crystal & symmetry & system & functional & remark & result \\
\hline
Cs3SO4F & P-43m, No. 215 & Cl incorporated on the F sublattice, 1 out of 4 & DFT-r2SCAN & - & calculated largest spacing between adjacent energy levels near the Fermi level 5.020 eV; calculated E_gap (HOMO-LUMO) 5.020 eV \\
ordered In0.4Al0.6N & C2, No. 5 & neutral N monovacancy (next to 2 Al and 2 In), 30-atom host supercell & DFT-PBEsol & - & calculated largest spacing between adjacent energy levels near the Fermi level 2.226 eV; calculated E_gap (HOMO-LUMO) 0.000 eV \\
Bi2InSe4Cl & C2/m, No. 12 & - & DD-RSH-CAM & doubtful: the k-points may have missed a band edge, or a crossing of bands & calculated largest spacing between adjacent energy levels near the Fermi level 1.802 eV; calculated E_gap (HOMO-LUMO) 1.802 eV \\
CuInW2O8 & P2, No. 3 & S incorporated on the O sublattice (site 3 of 4), 1 out of 16 & HLE17 & - & calculated largest spacing between adjacent energy levels near the Fermi level 0.706 eV; calculated E_gap (HOMO-LUMO) 0.706 eV \\
LiAgCl2 & P-4m2 & neutral Ag interstitial, 32-atom cell & r²SCAN+D4 & - & calculated largest spacing between adjacent energy levels near the Fermi level 1.978 eV; calculated E_gap (HOMO-LUMO) 0.131 eV \\
Pb3Sn2Se4Te & Cm, No. 8 & In incorporated on the Pb sublattice (site 1 of 3), 1 out of 9 & HLE17 & doubtful: the cells may differ in a second way, such as a distortion that only some of them made, so their differences needn't come from the stated change & calculated largest spacing between adjacent energy levels near the Fermi level 0.521 eV \\
PbBrI & Pnma & In substituting for Pb, 1 in 8 & PBE0-1/3 & doubtful & calculated largest spacing between adjacent energy levels near the Fermi level 2.064 eV \\
Cd3Zn4S7 & Cm, No. 8 & neutral S monovacancy (site 4 of 7), 28-atom host supercell & MS1 & - & calculated largest spacing between adjacent energy levels near the Fermi level 2.090 eV; calculated E_gap (HOMO-LUMO) 2.090 eV \\
Ta2Cr2O11 & R-3m, No. 166 & S incorporated on the O sublattice (site 3 of 3), 1 out of 22 & optB86b-vdW & - & calculated largest spacing between adjacent energy levels near the Fermi level 1.069 eV; calculated E_gap (HOMO-LUMO) 1.069 eV \\
ordered CdS0.75Se0.125Te0.125 & R3m, No. 160 & neutral Cd monovacancy (site 7 of 8), 48-atom host supercell & SG4 & - & calculated largest spacing between adjacent energy levels near the Fermi level 0.466 eV; calculated E_gap (HOMO-LUMO) 0.000 eV \\
BaSn2F5I & Pmma, No. 51 & Cl incorporated on the F sublattice (site 3 of 3), 1 out of 20 & DFT-HSE06 & - & calculated largest spacing between adjacent energy levels near the Fermi level 3.289 eV; calculated E_gap (HOMO-LUMO) 3.289 eV \\
RbTlIn2Cl4 & P2/m, No. 10 & Cs incorporated on the Rb sublattice, 1 out of 4 & RS-DDH & - & calculated largest spacing between adjacent energy levels near the Fermi level 3.812 eV; calculated E_gap (HOMO-LUMO) 3.812 eV \\